DFT results

Compound & Symmetry & System & Functional & Remark & Result \\
\hline
Cs₂Al₂P₂S & C2/m, #12 & - & HSE12s+SOC & without LO-TO splitting & top optical phonon 443 cm⁻¹ \\
HfRu₂P₂ & I4/mmm, #139 & - & optB88-vdW & - & volume 14.9 Å³ per atom \\
In₂AlNAs₂ & P3m1, #156 & - & sX-LDA & - & computed band gap 0.00 eV \\
SnGeSi₄ & P3m1, #156 & - & r2SCAN meta-GGA & - & volume 22.8 Å³ per atom \\
AgGa4AlS8 & P-42m & on the lattice of AgGa4AlSe8 & HSE06 hybrid DFT & - & computed band gap 1.96 eV \\
HfV₃P₂ & I4mm, #107 & biaxial ε_∥ = -1.5%, (110) plane & DFT (PBEsol) & - & volume 13.3 Å³ per atom \\
MgCd4Se4S & P1 & - & r2SCAN meta-GGA & - & volume 27.6 Å³ per atom \\
Ta₂WTi & Fm-3m, #225 & - & LDA+SOC & - & volume 16.3 Å³ per atom \\
MgCdSe2 & P-4m2 & -3.6% biaxial strain in the (001) plane & DFT (PBEsol) & - & volume 26.5 Å³ per atom \\
Ca₂Al₂Se₅ & P-3m1, #164 & - & rVV10 & - & energy of formation -1.34 eV per atom \\
Au₃Al₂GaSe₆ & C2/m, #12 & - & r2SCAN meta-GGA & doubtful & hole mass (harmonic mean over directions) 0.498 m_e \\
Ni₂AuGa & Cmmm, #65 & - & LAK & - & density of states within about 0.2 eV of the Fermi level 0.526 states/eV per atom; mean Fermi velocity 4.322 10⁵ m/s \\
SnPb₃Ge₈ & Cm, #8 & - & HSE06 hybrid DFT & - & computed band gap 0.00 eV \\
Y₂ZnTiO₆ & R-3, #148 & - & HSE06 hybrid DFT & - & bulk modulus 130 GPa \\
GaAlAsBi & P3m1, #156 & - & HSE06 hybrid DFT & doubtful: it includes the strain energy of another functional's geometry & energy of formation -0.23 eV per atom \\
Ti₃S₂Se₃Te & P3m1, #156 & - & HSE06 hybrid DFT & - & density of states within about 0.2 eV of the Fermi level 0.223 states/eV per atom \\